Calculated properties

(112̄0)-oriented MgYCuP₂ surface (P3m1, no. 156), film thickness 4.0 Å by r2SCAN meta-GGA → surface energy 1.01 J/m²
(100)-oriented CeSF surface (P4/nmm, no. 129), film thickness 13.6 Å by MACE-MPA-0 (machine-learned potential) → surface energy 0.74 J/m²
Rb5Au3O2 (Pbam), (100) surface, 14.6 Å film by r2SCAN meta-GGA → surface energy 0.30 J/m²
(001)-oriented filled β-Mn-type Mo₃Pd₂N surface, film thickness 5.1 Å by PET-MAD-S 1.6 (machine-learned potential) → surface energy 2.83 J/m²
(110)-oriented fluorite NpO₂ surface, film thickness 7.5 Å by r2SCAN meta-GGA (remark: doubtful: it includes the strain energy of another functional's geometry) → surface energy 1.32 J/m²
(112̄0)-oriented In₂Ga₂STe₃ surface (R3m, no. 160), film thickness 6.2 Å by r2SCAN meta-GGA → surface energy 0.22 J/m²
MoIr8 (I4/mmm), (100) surface, 8.1 Å film by PET-MAD-S 1.6 (machine-learned potential) → surface energy 3.06 J/m²
(010)-oriented Li₃SbO₄ surface (P2/c, no. 13), film thickness 12.2 Å by HSE06 hybrid DFT → surface energy 2.03 J/m²
(100)-oriented HfTiTa₂Ge₂ surface (I4mm, no. 107), film thickness 3.8 Å by r2SCAN meta-GGA → surface energy 2.32 J/m²
TaPt2Ni (Pmmn), (100) surface, 11.0 Å film by PET-OMat-S (machine-learned potential) → surface energy 2.03 J/m²
anti-CdCl2-type Cs2O (R-3m), (11-20) surface, 10.3 Å film by SevenNet-l3i5 (machine-learned potential) → surface energy 0.24 J/m²
(010)-oriented Sc₇Rh₂Se₂ surface (Imm2, no. 44), film thickness 21.0 Å by HSE06 hybrid DFT (remark: doubtful: it includes the strain energy of another functional's geometry) → surface energy 1.83 J/m²
(110)-oriented CsFe₂Se₃ surface (Cmcm, no. 63), film thickness 7.4 Å by r2SCAN meta-GGA (remark: doubtful: it includes the strain energy of another functional's geometry) → surface energy 0.13 J/m²
(110)-oriented CsCl-type ScIr surface, film thickness 11.3 Å by HISS (remark: doubtful: it includes the strain energy of another functional's geometry) → surface energy 2.34 J/m²
(010)-oriented Sc₆IrAg₅ surface (Cmmm, no. 65), film thickness 21.4 Å by PET-OMAD-S (machine-learned potential) → surface energy 1.14 J/m²
(101̄0)-oriented LaPdSn surface (P6̄2m, no. 189), film thickness 13.1 Å by DFT (PBEsol) → surface energy 1.20 J/m²